Calculated properties

Li₂O in P4₂/mnm, No. 136 (+1.5% [100] uniaxial strain, lateral dimensions fixed) was studied in HSE06+BSE, where its binding energy Eb of the lowest-energy direct exciton equals 0.729 eV, its first bright exciton energy EX equals 4.365 eV and its n at 589 nm including e–h interaction equals 1.895. As measured, unstrained Li2O (cubic, Fm-3m) has a refractive index of 1.644 (at 589 nm, 298 K). Sc₄Ga₃N₇ in R3̄m, No. 166 (in the Sc₄In₃N₇ lattice) was studied in DD-PBE0+SOC, where its theoretical band-gap energy equals 1.0 eV. Within HSE06, Pb₄S₂SeTe in I4̄m2, No. 119 (P = 0.5 GPa) is found to have an atomic volume of 29 Å^3/atom. omega-Nb ([11̄00] axis strained uniaxially by +3%) was studied in LDA (remark: without LO-TO splitting), where its highest-frequency Γ mode without LO–TO splitting equals 198 cm^-1. Pt₂RhAl in P4/mmm, No. 123 was studied in r2SCAN, where its lowest ω_opt(Γ) (< 0 if imaginary) equals 94.34 cm^-1. Within PBEsol, Ta₆AgPd₃ in Amm2, No. 38 (remark: without LO-TO splitting) is found to have a highest-frequency Γ mode without LO–TO splitting of 188 cm^-1. Nb₂Fe in P3̄m1, No. 164 was studied in r2SCAN, where its theoretical band-gap energy equals 0.0 eV. Ru₃CoNi₂ in Pmmm, No. 47 was studied in optPBE-vdW, where its net spin moment equals 0.2 Bohr magnetons per atom.